Computed values

- CH3OH on Rh(111) with 3.0 preadsorbed CH2CHCH2 per nm², 1.01 nm² surface supercell: r²SCAN+rVV10//rev-vdW-DF2 (remark: the same calculation in rev-vdW-DF2 missed its lab check on clean surfaces; the slab's lower magnetic state isn't used; it binds differently on the clean surface) adsorption energy difference from the bare surface (positive if weaker) 0.24 eV
- SiH4 on Mo(110) with 2.9 preadsorbed (CH3)3CN per nm², 1.75 nm² surface supercell: RPBE//rev-vdW-DF2 (remark: the same calculation in rev-vdW-DF2 missed its lab check on clean surfaces; it may split as it lands; an adsorbed state may be short-lived; the clean surface's cell may differ in width) adsorption energy difference from the bare surface (positive if weaker) 0.67 eV
- H2 adsorbed on Ru(0001) precovered with 2.0 tmm per nm², 1.02 nm² cell, tmm: trimethylenemethane: RPBE//rev-vdW-DF2 (remark: the same calculation in rev-vdW-DF2 missed its lab check on clean surfaces; it may split as it lands) adsorption energy difference from the bare surface (positive if weaker) 0.09 eV
- atomic O adsorbed on Ir(111) precovered with 1.9 (EtCp) per nm², 1.61 nm² cell: RPBE//rev-vdW-DF2 (remark: the same calculation in rev-vdW-DF2 missed its lab check on clean surfaces; the clean surface's cell may differ in width) adsorption energy difference from the bare surface (positive if weaker) 0.12 eV
- Al(CH3)2 adsorbed on Al-terminated θ-CuAl2(001) precovered with 2.2 acac per nm², 1.83 nm² cell, acac: acetylacetonate: RPBE//rev-vdW-DF2 (remark: the same calculation in rev-vdW-DF2 missed its lab check on clean surfaces; the surface itself rearranges; the layer has a lower arrangement that the search missed; the clean surface's cell may differ in width) adsorption energy difference from the bare surface (positive if weaker) 0.61 eV